compound  space group  functional  result  measured
Pr4Si2O7Se3  #141  r²SCAN  mean atomic volume 17.0 Å³ per atom  -
CsS3  #2  r²SCAN+rVV10  rigidity modulus 8.6 GPa; modulus of elasticity in tension 21.8 GPa; lateral contraction ratio ν 0.27; ρ 3.15 g/cm^3; bulk modulus (K) 15.2 GPa; universal anisotropy index (5G_V/G_R + K_V/K_R − 6) 0.91  density = 3.076 g/cm³ (triclinic)
Ga4CdSrO8  #44  r²SCAN  density-of-states mass of conduction electrons 0.30 m_0; effective density of states for electrons at T = 300 K 4.2e+18 cm^-3; energy separation to the next conduction band 4.17 eV; hole mass 3.9 m_0; DOS effective mass m*_DOS (holes) 7.5 m_0; valence band effective density of states N_v at 300 K 5.1e+20 cm^-3  -
VZnBi2O6  #8  r²SCAN+U  E_f -1.79 eV per atom  -